Computed values

We ran r²SCAN on Hf<sub>7</sub>SiO<sub>16</sub> (space group P1, No. 1) and found that its modulus of rigidity is 72.7 GPa, its modulus of elasticity is 191 GPa, its ν is 0.32, its crystallographic density D<sub>x</sub> is 9.46 g cm⁻³, its bulk modulus under hydrostatic loading is 167 GPa and its A<sub>U</sub> is 1.2.
We ran r²SCAN on TaAl<sub>3</sub> (space group I4/mmm, No. 139) and found that its average interband ε₂ between 800 and 2500 nm is 36.